* Hf₄Pt₄Zn₃Cd (space group P1̄): PBEsol electronic density of states near the Fermi level (within about 0.4 eV) 0.415 states/eV per atom, mixing energy relative to HfPtZn and HfPtCd in the Cmcm structure 9.229 meV atom⁻¹
* V3Te2 (space group I4/mmm), S substituting for Te, 1 in 10: r2SCAN electronic density of states near the Fermi level (within about 0.4 eV) 0.696 states/eV per atom
* CuInSn₂ (space group P4/mmm), Ga substitutional on In (Ga_In), with 12.5% gallium: PBEsol (remark: doubtful: the k-mesh, or the interpolation on it, may be too coarse) electronic density of states near the Fermi level (within about 0.4 eV) 0.375 states/eV per atom
* BaLaMn₂S₅ (space group P4/mmm), I substitutional on S (I_S) (site 2 of 2), on 1 of 20 sublattice sites: PBEsol (remark: not the ground state; doubtful) electronic density of states near the Fermi level (within about 0.4 eV) 0.338 states/eV per atom